Simulation summary

[HSE06 on r²SCAN geometries] amorphous oxide with a metal composition of In:Ga:Zn = 3:1:2, O atom (bonded to 3 In and 1 Zn; 3.47 Å from the defect) at interstitial H (charge -1; as a hydroxyl; nearest metals Zn at 2.6 Å, In at 2.8 Å, Ga at 2.8 Å, In at 2.8 Å and Zn at 2.9 Å) (remark: such values missed their lab check; a learned potential made the glass; it may ionize in a larger cell; metals trap two of the electrons, and in HSE06 such forms are almost never as stable as charge +1): ¹⁷O NMR quadrupolar coupling parameter C_Q = 4.18 MHz
[DFT (r2SCAN)] amorphous indium-zinc oxide (2:1 In:Zn), O atom (bonded to 3 In and 1 Zn; to 2 In and 1 Zn without the defect; 2.97 Å from the defect) at an O vacancy with one H 3.1 Å away (charge -1; as H on metal; the missing O was bonded to 3 In; the metals nearest to the vacant site are In at 1.5 Å, In at 2.1 Å, In at 2.4 Å, Zn at 2.4 Å and In at 3.6 Å) (remark: such values missed their lab check; a learned potential made the glass; it may ionize in a larger cell; metals trap two of the electrons, and in HSE06 such forms are almost never as stable as charge +1; includes a lasting rearrangement of the glass): ¹⁷O NMR quadrupolar coupling parameter C_Q = -1.52 MHz, electric field gradient asymmetry parameter = 0.55
[DFT (r2SCAN)] amorphous gallium-zinc oxide (1:1 Ga:Zn), O atom (bonded to 2 Ga and 1 Zn; 3.56 Å from the defect) at interstitial H (charge -1; as a hydroxyl; nearest metals Zn at 2.4 Å, Zn at 2.4 Å, Zn at 2.5 Å, Zn at 2.6 Å and Ga at 2.7 Å) (remark: such values missed their lab check; a learned potential made the glass; metals trap two of the electrons; includes a lasting rearrangement of the glass): ¹⁷O NMR quadrupolar coupling parameter C_Q = 5.39 MHz, electric field gradient asymmetry parameter = 0.46
[LAK on r²SCAN geometries] amorphous phase of InGaZnO₄ (3 K/ps quench), O atom (bonded to 2 Ga and 2 Zn; 2.75 Å from the defect) at an O vacancy (charge +2; the missing O was bonded to 1 Ga and 2 Zn; nearest metals Zn at 2.1 Å, Ga at 2.1 Å, Zn at 2.9 Å, In at 2.9 Å and Ga at 3.1 Å) (remark: such values missed their lab check; a learned potential made the glass; includes a lasting rearrangement of the glass): ¹⁷O NMR quadrupolar coupling parameter C_Q = -2.32 MHz
[HSE06 on r²SCAN geometries] amorphous gallium-zinc oxide (5:1 Ga:Zn), O atom (bonded to 3 Ga and 1 Zn at 1.88 to 2.39 Å), defect-free, quenched sample 5 (remark: such values missed their lab check; a learned potential made the glass): ¹⁷O NMR quadrupolar coupling parameter C_Q = 3.16 MHz
[LAK on r²SCAN geometries] amorphous oxide with a metal composition of In:Ga:Zn = 3:2:1, O atom (bonded to 1 In and 2 Ga; 3.94 Å from the defect) at an O vacancy with two H 2.1 and 4.1 Å away (charge +2; as one H on metal and a hydroxyl; the missing O was bonded to 1 In and 2 Ga; the metals nearest to the vacant site are Ga at 2.4 Å, In at 2.5 Å, Ga at 2.6 Å, In at 3.2 Å and In at 3.3 Å) (remark: such values missed their lab check; a learned potential made the glass): ¹⁷O NMR quadrupolar coupling parameter C_Q = 5.68 MHz
[DFT (r2SCAN)] amorphous indium-gallium oxide (2:1 In:Ga), O atom (bonded to 2 In and 1 Ga; 3.00 Å from the defect) at an O vacancy (charge 0; the missing O was bonded to 2 In and 1 Ga; nearest metals Ga at 1.6 Å, In at 1.9 Å, In at 2.6 Å, Ga at 3.1 Å and In at 3.6 Å) (remark: such values missed their lab check; a learned potential made the glass): ¹⁷O NMR quadrupolar coupling parameter C_Q = 5.74 MHz, electric field gradient asymmetry parameter = 0.51
[DFT (r2SCAN)] amorphous Ga-Zn oxide (Ga:Zn = 2:1), O atom (bonded to 2 Ga and 1 Zn; 2.81 Å from the defect) at an O vacancy holding one H (charge -1; as H on metal; the missing O was bonded to 2 Ga and 1 Zn; nearest metals Ga at 1.7 Å, Zn at 2.0 Å, Ga at 2.5 Å, Zn at 3.0 Å and Ga at 3.1 Å) (remark: such values missed their lab check; a learned potential made the glass; metals trap two of the electrons): ¹⁷O NMR quadrupolar coupling parameter C_Q = 5.17 MHz, electric field gradient asymmetry parameter = 0.48